DFT results

Calculations on the chlorine-silicon pair (Cl<sub>O</sub>–Si<sub>Al</sub>) in α-aluminium oxide (most stable geometry for each charge state) with DD-r2SCAN (remark: not checked against measurements) yield a ΔV<sub>rel</sub> (q = -1, E<sub>F</sub> = E<sub>V</sub>) of 22.1 Å³ and a relaxation volume in charge state -1 with the Fermi level at the conduction band minimum of 14.1 Å³.